Computed values

| Formula | Space group | System | Method | Remark | Substitutional energy [eV] |
|---|---|---|---|---|---|
| chalcopyrite copper gallium telluride | - | Ge substitutional on Te (Ge_{Te}), substituted fraction x = 1/16 | r2SCAN | - | 1.68 |
| Y5Sn3 | P63/mcm | As substituting for Sn, 1 in 12 | PBEsol | - | -0.78 |
| SrNi4O8 | R-3m | Be substituting for Ni (site 1 of 2), 1 in 8 | PBEsol | - | -3.18 |
| HgPo (mercury polonide) | #152 | Ga substitutional on Hg (Ga_{Hg}), substituted fraction x = 1/12 | r2SCAN | - | 0.28 |
| Fe3O4 (iron(II,III) oxide) | #227 | W substitutional on Fe (W_{Fe}) (4-fold site), substituted fraction x = 1/12 | HSE06 | doubtful: it includes the strain energy of another functional's geometry | -6.37 |
| URhAl | #189 | Ag substitutional on Rh (Ag_{Rh}) (next to 6 Al and 3 U), substituted fraction x = 1/9 | HSE06 | doubtful: it includes the strain energy of another functional's geometry | 2.44 |
| ScHf2Pt9 | #123 | W substitutional on Hf (W_{Hf}), substituted fraction x = 1/8 | PBEsol | doubtful | 3.64 |
| LaLuCu2O2Se2 | #99 | Sb substitutional on Se (Sb_{Se}) (site 2 of 2), substituted fraction x = 1/8 | HSE06 | doubtful: it includes the strain energy of another functional's geometry | 2.42 |
| SrRu2IrGa4 | R-3m | Ni substituting for Ir, 1 in 4 | HSE06 | - | 0.13 |
| PdAu4In2 | #65 | Cd substitutional on In (Cd_{In}), substituted fraction x = 1/8 | PBEsol | - | 0.08 |
| kesterite-type CZTS | - | Ga substitutional on Cu (Ga_{Cu}) (site 1 of 2), substituted fraction x = 1/10 | r2SCAN | - | 1.24 |
| Sc2Pd2Ag | #127 | Ni substitutional on Pd (Ni_{Pd}), substituted fraction x = 1/12 | PBEsol | - | 0.66 |